First-principles data

We ran r2SCAN+rVV10 on tetraisopropoxohafnium adsorbed on a full inhibitor layer of acetic acid (bound by AcOH + OH* → C2H3O2* + H2O; 6.7 per nm²) on amorphous HfO2 with 6.7 OH per nm² (1.19 nm² cell) (remark: not checked against measurements; crowded by its periodic images; one patch of a glass that a learned potential made) and found that its adsorption energy for molecular (undissociated) adsorption, negative if favourable is -1.06 eV.